According to PET-MAD-S 1.6 (machine-learned potential), Hg<sub>7</sub>MgSSe<sub>7</sub> [P3m1] has a Voigt–Reuss–Hill shear modulus of 14.83 GPa, a modulus of elasticity (Hill average) of 40.29 GPa, a C<sub>11</sub> of 67.40 GPa, a C<sub>12</sub> of 40.37 GPa, a C<sub>13</sub> of 32.93 GPa and a C<sub>33</sub> of 80.07 GPa.

At the BEEF-vdW level, indium niobate [F-43m] (in the YNbO<sub>4</sub> lattice) shows a theoretical band gap of 3.52 eV.

According to DFT-HSE06, CdHg4SeTe4 [R3m] has a theoretical band gap of 0.00 eV.

According to DFT-r2SCAN, Ca<sub>2</sub>ClFH<sub>4</sub>Rb<sub>2</sub> [I4/mmm] has an electron band mass of 0.54 m0.